First-principles data

1. an O vacancy with added H near the interface of amorphous ZrO2 on amorphous Al2O3, 0.1 Å into the amorphous Al2O3 from interface 1: TASK (remark: one site in one model; the same calculation in HSE06 missed its lab check) E(+1/0) − EV, with EV of amorphous ZrO2 4.19 eV